CaAg2Si2 (I4/mmm), (100) in-plane biaxial strain of +2.4% by SevenNet-0 (machine-learned potential) => E_strained − E_unstrained 7.209 meV per atom, direction-averaged in-plane stress σip (positive for tension) 2.397 GPa
Fr2PdF6 (Fm-3m) by PET-MAD-S 1.6 (machine-learned potential) => polycrystalline longitudinal sound velocity 3.086 km/s, polycrystalline shear wave velocity 1.699 km/s, Debye characteristic temperature from elastic data 206.6 K
ScAgSe2 (P-3m1), +1.5% biaxial strain in the (10-10) plane by PET-OMat-S (machine-learned potential) => cell volume per atom 22.4 Å³ per atom
Ga7As6Sb (R3m), +1% biaxial strain in the (0001) plane by PET-OMat-S (machine-learned potential) => E_strained − E_unstrained 2.011 meV per atom, direction-averaged in-plane stress σip (positive for tension) 1.267 GPa
PbGe2SSe2 (Imm2) by SOGGA11 (remark: doubtful: it relaxed to a cell whose proportions differ from the given one's by over 8%) => cell volume per atom 22.4 Å³ per atom
Nb2SSeTe2 (P3m1), (0001) in-plane biaxial strain of +0.5% by r2SCAN => electronic density of states near the Fermi level (within about 0.4 eV) 0.728 states/eV per atom
PdSBr (C2/m), (001) in-plane biaxial strain of +3% by r2SCAN+rVV10 => theoretical minimum direct band gap 1.040 eV
ErCoC (P42/mmc), uniaxial [100] strain of -0.8% by PBEsol+DMFT => largest persistent d-electron local moment in the paramagnet 0.611 Bohr magnetons, highest instantaneous on-site magnetic moment of the d electrons 1.533 Bohr magnetons, effective mass enhancement 2.117
Ga2Al4As3Bi3 (P3m1) by LDA => ΔEf -0.10 eV/atom
NbS2 (Pa-3) by rVV10 => ΔEf -0.81 eV/atom [experiment: NbS2 (phase not stated): formation enthalpy = -356 kJ/mol (298.15 K)]
Cs4PtO4 (C2/m), (001) in-plane biaxial strain of +3% by PBEsol => electronic density of states near the Fermi level (within about 0.2 eV) 1.337 states/eV per atom, E_strained − E_unstrained 8.164 meV per atom, direction-averaged in-plane stress σip (positive for tension) 1.757 GPa
Y3MoS6 (R-3) by HSE06 (remark: not the ground state) => net spin moment 0.30 μ_B/atom
La6WO12 (R-3) by GW (G₀W₀@r2SCAN) => theoretical minimum direct band gap 5.036 eV
BaNiCl6 (R-3m) by LDA => ΔEf -1.56 eV/atom
LiC12, sheet by r2SCAN+rVV10 (remark: doubtful: it includes the strain energy of another functional's geometry) => ΔEf -0.05 eV/atom
Ta9Nb2 (C2/m) by BEEF-vdW => electronic density of states near the Fermi level (within about 0.4 eV) 1.361 states/eV per atom